Calculated properties

formula & symmetry & theory & mean interband ε2 from 800 to 2500 nm \\
\hline
Zr$_3$PdPt$_2$In$_2$Al & Amm2, no. 38 & DFT-r2SCAN & 25 \\